r2SCAN gives CaScAlSiO6 [P21/c] a CBM effective mass of 4.40 m_e.

r2SCAN gives Fe4Co2SnSi [P-4m2] an E_f of -0.09 eV per atom.